First-principles data

| compound | space group | functional | remark | result |
|---|---|---|---|---|
| NaAuCl6 | C2/m, #12 | r2SCAN+rVV10 | - | computed spin-orbit-corrected direct band-gap energy 2.05 eV |
| MgNi3Ge2 | P63/mmc, #194 | r2SCAN | - | interband imaginary permittivity ε″ at 0.5 eV 46; interband imaginary permittivity ε″ at 0.75 eV 31; interband imaginary permittivity ε″ at 1 eV 25; interband imaginary permittivity ε″ at 1.25 eV 26; interband imaginary permittivity ε″ at 1.5 eV 19; interband imaginary permittivity ε″ at 2 eV 15 |
| beta-AgGaO2 | - | r2SCAN | - | me* 0.26 m_0 |
| V6CoAl | Pm-3 | r2SCAN | - | Fermi-level density of states 1.06 per eV per atom |
| La12Co6Bi | Im-3, #204 | r2SCAN | - | D(EF) with spin-orbit interaction 0.62 per eV per atom |
| FeRu6Ga5 | Cmmm, #65 | r2SCAN | - | largest local spin moment inside an integration sphere 3.02 μ_B |
| Na3Tl3MnCl8 | R-3m, #166 | r2SCAN+U+rVV10 | - | me* 0.63 m_0 |
| Pt2Ag2B | P4/mbm | r2SCAN | - | Pt–B nearest-neighbor distance 2.09 Å; shortest Ag–Ag bond length 2.71 Å |
| Y4SbAsTe2 | P2/m, #10 | r2SCAN+rVV10 | - | V/N 28.0 Å^3/atom |
| CaMg8Ga4 | I4/mmm | r2SCAN | - | G-modulus 26.3 GPa; Young's modulus of elasticity 66.6 GPa; ν 0.26; ρ 3.14 g cm⁻³; B 47.2 GPa; universal anisotropy index (5G_V/GR + KV/KR − 6) 0.42 |
| Gd2IrO6 | P212121, #19 | r2SCAN | - | mh* along b 15 m_0; effective mass of holes in the c direction 23 m_0; hole effective mass along the a axis 25 m_0 |
| Pt2Ga | P63/mmc, #194 | r2SCAN | - | mean imaginary part of the interband dielectric function from 800 to 2500 nm 31 |
| Nd(SeO3)Cl | Pnma | r2SCAN | - | me* 2.70 m_0 |
| Cs3PdS2 | R-3c, #167 | r2SCAN+rVV10 | - | formation energy relative to the convex hull 135 meV atom⁻¹; cohesive energy (E_coh) 3.12 eV atom⁻¹; ρ 4.06 g cm⁻³ |
| Pm3FeO6 | Cmc21, #36 | r2SCAN+U | - | Fe–O nearest-neighbor distance 1.89 Å; Pm–O nearest-neighbor distance 2.29 Å |
| RbPuGeSe4 | P-1, #2 | r2SCAN+rVV10 | - | magnitude of the Pu spin magnetic moment with spin-orbit coupling 4.68 μ_B; spin contribution to the total magnetic moment with SOC 4.85 μB per formula unit |
| Cs2BaCdI6 | Fm-3m | r2SCAN+rVV10 | - | me* 0.37 m_0 |
| Rb2PtF6 | P-3m1, #164 | r2SCAN | - | Pt–F nearest-neighbor distance 1.95 Å; Rb–F nearest-neighbor distance 2.95 Å |
| SrIrPtGa2 | P4/nmm, #129 | r2SCAN | - | resistivity–mean free path product along the worst axis 35.9 ×10⁻¹⁶ Ω m² |
| BaMn2O4(O2)2 | Fddd, #70 | r2SCAN | - | largest local spin moment inside an integration sphere 2.22 μ_B |
| Sr2Cu3Zn | Fmmm, #69 | r2SCAN | metallic, and in good metals electrons carry most of the heat | Pugh's ratio B/G 2.38; longitudinal acoustic velocity 3.77 km/s; transverse sound velocity 1.96 km/s; average sound velocity 2.19 km/s; Debye temperature 230 K; minimum lattice contribution to the thermal conductivity 0.53 W m⁻¹ K⁻¹ |
| Pd3CuZn12 | P4/mmm, #123 | r2SCAN | - | computed energy gap 0.00 eV |
| TlAuH2F8 | P-1, #2 | r2SCAN+rVV10 | - | H–F nearest-neighbor distance 0.97 Å; Au–F nearest-neighbor distance 1.92 Å; Tl–F nearest-neighbor distance 2.03 Å |
| K2Na3H5 | C2/m | r2SCAN | - | effective mass of holes in the c direction 1.6 m_0; mh* along b 2.5 m_0; effective hole mass mh along the reciprocal axis a* 36 m_0 |